[r2SCAN+rVV10] amorphous porous organosilicate (SiCOH) with a 2:3 molar ratio of methyl groups to silicon (Si27C18O45H54 structural model), reaction Si-O + H2O → Si-OH + H-O of one molecule with one Si-O bond, at one 1.63 Å bond picked for a low product, with the attacked Si bonded to 3 O and 1 C, and the leaving O to 2 Si at an angle of 160° to the bond, at the transition state (remark: the glass is a bond-switching model): Si···O separation of the attacked centre and the leaving atom = 1.95 Å, d(Si–O) between the attacked atom and the O from the molecule = 1.80 Å, O(molecule)–H(transferred) distance = 1.50 Å, r(leaving O···transferred H) = 1.02 Å